DFT results

Task: estimate the DFT-r2SCAN result for Nb₂Cr₂CN [P4mm].
Answer: N(E) within ~0.4 eV of EF 0.421 states/eV per atom

Task: estimate the HSE06@PBE result for a sheet of Mo2SSe3 [P2/m] (1 layer) (remark: doubtful).
Answer: ionization potential (IP) 5.74 eV

Q: What does DFT-PBEsol give for the neutral Li interstitial (Liᵢ) in rock-salt PbTe (tellurium-rich, 32 atoms/cell) (remark: doubtful)?
A: The formation enthalpy is -0.60 eV.

Task: estimate the DFT-PBE result for a (010) film of LaPt2GeSi (about 11 Å thick ({100} on the underlying tetragonal axes)).
Answer: N(E) within ~0.2 eV of EF 0.454 states/eV per atom

Task: estimate the DFT-PBE result for neutral antisite Ga on the Sb sublattice (Ga_Sb) (next to 1 Ga and 3 In) in CuPt-ordered InGaSb₂ [R3m] (28-atom host supercell) (remark: doubtful).
Answer: total magnetization of the cell 0.228 μB and largest atomic spin magnetic moment 0.025 μB

Q: What does DFT-r2SCAN give for the (110) face of zinc-blende BeS (d_slab = 5.2 Å)?
A: The mean nearest-neighbour distance is 2.045 Å, the slab thickness d between the centres of the outermost atoms is 3.617 Å and the shortest interatomic distance d_min is 2.020 Å.

Q: What does PET-MAD-S 1.6 (machine-learned potential) give for a neutral Se vacancy (site 4 of 4) in W3MoSe8 [Pmm2] (24-atom cell, from the pure elements) (remark: doubtful: it includes the strain energy of another functional's geometry)?
A: The formation enthalpy is 3.29 eV.

Q: What does DFT-PBE give for Co₂PtTiAl₄ [Amm2]?
A: The cell volume per atom is 13.6 Å3/atom.